When one NH3 molecule in densified glassy SiO2 (at one cell's bottleneck, in a ring of 6 Si and 6 O atoms, centred 2.05 Å from the nearest atom of the undisturbed glass, closest contact H to O 1.70 Å, at the transition state) is calculated with r2SCAN+rVV10 (remark: the glass is a bond-switching model; a lower path may be missing), the highest harmonic vibrational wavenumber of the guest in the rigid glass is 3600 cm⁻¹, the 2nd highest harmonic frequency from the guest-only partial Hessian is 3510 cm⁻¹, the harmonic vibrational frequency of the guest's 3rd highest mode with the glass atoms frozen is 3430 cm⁻¹, the harmonic vibrational frequency of the guest's 4th highest mode with the glass atoms frozen is 1690 cm⁻¹, the harmonic vibrational frequency of the guest's 5th highest mode with the glass atoms frozen is 1640 cm⁻¹ and the harmonic vibrational frequency of the guest's 6th highest mode with the glass atoms frozen is 1380 cm⁻¹.